Calculated properties

Crystal  Symmetry  Case  Functional  Remark  Result
SiC  F4̄3m  interstitial Na at the core of the 90° Shockley partial dislocation with C core atoms, Burgers vector 1/6⟨112⟩, line along ⟨110⟩, glide plane (111), core structure: glide set, with the double-period reconstruction, one defect per 12.3 Å of line  r2SCAN meta-GGA  this method missed its lab check in Si  Eb to the dislocation (q = +1, Eb > 0 attractive) 3.35 eV
Ge  Fd3̄m  substitutional Cr on the Ge site at a perfect screw dislocation, Burgers vector 1/2⟨110⟩, line along ⟨110⟩, core structure: glide set, reconstructed with a double period, one defect per 16.1 Å of line  r2SCAN meta-GGA  this method missed its lab check in Si; the clean dislocation would itself be charged  Eb to the dislocation (q = -1, Eb > 0 attractive) 1.19 eV
Ta  Im3̄m  substitutional Sb on the Ta site at the 1/2⟨111⟩ screw dislocation, 1/2⟨111⟩ dislocation, line along ⟨111⟩, one defect every 8.5 Å along the dislocation  DFT (PBEsol)  the same calculation in r2SCAN missed its lab check  dislocation binding energy Eb (Eb > 0 means attraction) 0.22 eV
Si  Fd3̄m  O_i at the core of the vacancy-type Frank partial dislocation, Burgers vector 1/3⟨111⟩, line along ⟨110⟩, fault plane (111), core structure: 5/7 ring, with every atom fourfold, one defect per 15.4 Å of line  r2SCAN meta-GGA  this method missed its lab check  Eb to the dislocation (q = 0, Eb > 0 attractive) 1.42 eV
gallium nitride (GaN)  P6₃mc  substitutional Y on the Ga site at a pure-screw threading dislocation (b = c), b = [0001], u = [0001], lowest-energy core of those found, linear defect density 1/(10.4 Å)  HSE06 on r2SCAN geometries  the same calculation in r2SCAN missed its lab check in Si  Eb to the dislocation (q = 0, Eb > 0 attractive) 1.54 eV
InP  F-43m  Fe on In's site at the P core of the 30° Shockley partial, Burgers vector 1/6⟨112⟩, line along ⟨110⟩, glide plane (111), core structure: glide set, with its core atoms paired along the line, one defect per 16.7 Å of line  HSE06 on r2SCAN geometries  the same calculation in r2SCAN missed its lab check in Si; includes the potential of a charged line, which depends on the cell  Eb to the dislocation (q = -1, Eb > 0 attractive) 0.36 eV
aluminum nitride (AlN)  P6₃mc  substitutional Sn on the Al site at a pure-edge threading dislocation (b = a), Burgers vector 1/3⟨11-20⟩, line along [0001], glide plane (1-100), core structure: 4 ring, one defect per 10.0 Å of line  dielectric-dependent r2SCAN hybrid on r2SCAN geometries  the same calculation in r2SCAN missed its lab check in Si; the clean core has a lower form, which was corrected for; the core shifts or is rebuilt, so it depends on the defects' spacing  Eb to the dislocation (Eb > 0 attractive), EF at midgap, q_core = -1, q_bulk = +1 1.72 eV
gallium arsenide (GaAs)  F4̄3m  Ga-site As at the Ga core of the 90° Lomer dislocation, Burgers vector 1/2⟨110⟩, line along ⟨110⟩, glide plane (001), core structure: 5/7 ring, one defect per 16.0 Å of line  r2SCAN meta-GGA  this method missed its lab check in Si; the crystal between the cell's cores is strongly sheared  Eb to the dislocation (q = 0, Eb > 0 attractive) 1.43 eV